First-principles data

| Compound | Space group | System | Method | Remark | Result |
|---|---|---|---|---|---|
| Cs2NaUCl6 | Fm-3m | Se substituting for Cl, 16.7% Se | mBEEF | - | total spin magnetic moment of the cell 2 Bohr magnetons; maximum site-projected spin moment 2.140 Bohr magnetons |
| Rb2NaMnO4 | P21/m | Re substituting for Mn, 1 in 4 | r²SCAN+rVV10 | - | total spin magnetic moment of the cell 6 Bohr magnetons; maximum site-projected spin moment 1.549 Bohr magnetons |
| MnPd$_{12}$Au$_3$ | P4/mmm | Va$_{Pd}^{0}$ center (site 2 of 5), 32-atom cell | r2SCAN | doubtful | total spin magnetic moment of the cell 12.69 Bohr magnetons |
| KFeAs | P4/nmm | Co$_{Fe}$ center, 1 in 8 | PBEsol | doubtful | total spin magnetic moment of the cell 0.034 Bohr magnetons; maximum site-projected spin moment 0.148 Bohr magnetons |
| BeCdHgS$_3$ | P3m1 | S$_{Hg}^{0}$ center, 24-atom cell | r2SCAN | - | total spin magnetic moment of the cell 1.998 Bohr magnetons; maximum site-projected spin moment 0.634 Bohr magnetons |
| Rb$_2$MgFeH$_6$ | P$\bar{3}$m1 | Va$_{H}^{0}$ center, 60-atom cell | SCAN+rVV10 | - | total spin magnetic moment of the cell 1 Bohr magnetons; maximum site-projected spin moment 1.343 Bohr magnetons |
| WMoS2Se2 | P3m1 | Sb substituting for Se (next to 3 Mo), 1 in 8 | rev-vdW-DF2 | doubtful: the moment doesn't fit the electron count, so bands are partly filled on this k-mesh | total spin magnetic moment of the cell 0.764 Bohr magnetons; maximum site-projected spin moment 0.092 Bohr magnetons |
| molybdenum(VI) oxide-II | - | P$_{Mo}$ center, 25% P | rVV10 | - | total spin magnetic moment of the cell 1 Bohr magnetons; maximum site-projected spin moment 0.450 Bohr magnetons |
| Fe4GaAl5 | P4/mmm | In substituting for Ga, 1 in 4 | PBEsol | doubtful | total spin magnetic moment of the cell 7.042 Bohr magnetons |
| ReSTe | I$\bar{4}$m2 | Ru$_{Re}$ center, 1 in 8 | r²SCAN+rVV10 | - | total spin magnetic moment of the cell 1 Bohr magnetons; maximum site-projected spin moment 0.279 Bohr magnetons |
| Ga$_4$Al$_2$P$_3$As$_3$ | Pm | Al$_{As}^{0}$ center (site 1 of 3), 24-atom cell | LDA | doubtful | total spin magnetic moment of the cell 0.127 Bohr magnetons; maximum site-projected spin moment 0.051 Bohr magnetons |
| β-lithium orthotantalate | C2/c | P$_{O}$ center (site 4 of 4), 1 in 16 | MN15-L | - | total spin magnetic moment of the cell 1 Bohr magnetons; maximum site-projected spin moment 0.362 Bohr magnetons |
| W$_2$Mo$_2$S$_7$Te | Pm | Bi$_{Mo}$ center (next to 5 S and 1 Te), 1 in 4 | rev-vdW-DF2 | doubtful | total spin magnetic moment of the cell 0.000 Bohr magnetons; maximum site-projected spin moment 0.000 Bohr magnetons |
| hexagonal potassium lithium sulfate | - | Cl$_{O}$ center (2-fold site), 1 in 24 | r2SCAN | - | total spin magnetic moment of the cell 1 Bohr magnetons; maximum site-projected spin moment 0.172 Bohr magnetons |
| Ga6AlPAs6 | R3m | neutral Cu interstitial, 42-atom cell | HISS | doubtful | total spin magnetic moment of the cell 0.500 Bohr magnetons; maximum site-projected spin moment 0.043 Bohr magnetons |
| CuBSSe | Cc | Sb$_{S}$ center, 1 in 10 | PBEsol | doubtful | total spin magnetic moment of the cell 0.184 Bohr magnetons; maximum site-projected spin moment 0.020 Bohr magnetons |
| D03 Fe$_3$Ga | - | Hg$_{Ga}$ center, 25% Hg | r2SCAN | - | total spin magnetic moment of the cell 31.74 Bohr magnetons; maximum site-projected spin moment 2.819 Bohr magnetons |
| FrRbMnF5 | Pmmm | Cl substituting for F (5-fold site), 1 in 20 | r²SCAN+rVV10 | - | total spin magnetic moment of the cell 0.000 Bohr magnetons; maximum site-projected spin moment 3.398 Bohr magnetons |
| NaGaGeO$_4$ | I$\bar{4}$ | Sn$_{Ga}$ center, 1 in 5 | PBEsol | doubtful: the moment doesn't fit the electron count, so bands are partly filled on this k-mesh | total spin magnetic moment of the cell 0.630 Bohr magnetons; maximum site-projected spin moment 0.074 Bohr magnetons |
| BaWN3 | P1 | C substituting for N (site 6 of 6), 16.7% C | PBEsol | doubtful: the moment doesn't fit the electron count, so bands are partly filled on this k-mesh | total spin magnetic moment of the cell 0.743 Bohr magnetons; maximum site-projected spin moment 0.079 Bohr magnetons |
| Y$_2$Fe$_3$Al | R$\bar{3}$m | Fe$_{Al}^{0}$ center, 24-atom cell | HSE12 | doubtful | total spin magnetic moment of the cell 33.31 Bohr magnetons |
| cesium hexafluorotitanate | Fm$\bar{3}$m | vanadium incorporated on the Ti sublattice, 1 in 4 | LDA | - | total spin magnetic moment of the cell 1 Bohr magnetons; maximum site-projected spin moment 1.005 Bohr magnetons |
| rock-salt scandium monoselenide | Fm$\bar{3}$m | Ti$_{Sc}$ center, 1 in 16 | r2SCAN | doubtful: the run may have ended in a false, metastable or unconverged electronic or spin state | total spin magnetic moment of the cell 0.016 Bohr magnetons; maximum site-projected spin moment 0.007 Bohr magnetons |
| full-Heusler Co$_2$FeAl | - | Sn$_{Al}$ center, 1 in 8 | HSE06 | - | total spin magnetic moment of the cell 41.12 Bohr magnetons; maximum site-projected spin moment 3.202 Bohr magnetons |
| ScAlNb$_2$O$_8$ | Cm | Va$_{Nb}^{0}$ center (5-fold site), 36-atom cell | MS-B86bl | - | total spin magnetic moment of the cell 5 Bohr magnetons; maximum site-projected spin moment 1.273 Bohr magnetons |
| BaSr$_2$O | Fd$\bar{3}$m | La$_{Sr}$ center, 1 in 16 | r2SCAN | doubtful: the moment doesn't fit the electron count, so bands are partly filled on this k-mesh | total spin magnetic moment of the cell 2.294 Bohr magnetons; maximum site-projected spin moment 0.188 Bohr magnetons |
| Ga2Al3N5 | R3m | neutral N interstitial, 40-atom cell | r2SCAN | - | total spin magnetic moment of the cell 1 Bohr magnetons; maximum site-projected spin moment 0.416 Bohr magnetons |
| Föppl-structure lithium peroxide | - | Fe$_{Li}$ center (site 1 of 2), 1 in 36 | LDA | doubtful: the moment doesn't fit the electron count, so bands are partly filled on this k-mesh | total spin magnetic moment of the cell 1.149 Bohr magnetons; maximum site-projected spin moment 1.426 Bohr magnetons |
| Na$_4$CoO$_4$ | P$\bar{1}$ | Va$_{O}^{0}$ center (site 3 of 4), 36-atom cell | N12 | not the ground state; doubtful: the moment doesn't fit the electron count, so bands are partly filled on this k-mesh | total spin magnetic moment of the cell 15.51 Bohr magnetons; maximum site-projected spin moment 2.793 Bohr magnetons |
| Ni$_2$In$_3$ | P$\bar{3}$m1 | Fe$_{In}$ center (11-fold site), 1 in 18 | HSE06 | doubtful | total spin magnetic moment of the cell 3.855 Bohr magnetons |
| HfTi$_3$O$_8$ | Cm | Va$_{Ti}^{0}$ center (site 2 of 3), 36-atom cell | r²SCAN+rVV10 | - | total spin magnetic moment of the cell 4 Bohr magnetons; maximum site-projected spin moment 0.743 Bohr magnetons |
| CaAl2O4 | P21/m | Zr substituting for Al (site 2 of 2), 1 in 8 | r²SCAN+D3(BJ)-ATM | - | total spin magnetic moment of the cell 1 Bohr magnetons |